DFT results

According to PBEsol on rescaled r2SCAN geometries, N at a vacancy trap on the Al sublattice of platinum dialuminide in Fm-3m (N–Al coordination number 4, V_Al rearranged to V_Pt + Pt_Al) (remark: not checked against measurements; the lowest interstitial has a host atom off its site, which may take a high barrier to reach; in the undisturbed crystal it would dissolve less, bind to vacancies much more strongly and perhaps move faster; a site further from the vacancy may bind it more) has an interstitial N–vacancy binding energy without zero-point correction (positive = attractive) of 0.23 eV and a N–vacancy binding energy (relative to interstitial N, positive for attraction, with r2SCAN ZPE correction) of 0.22 eV.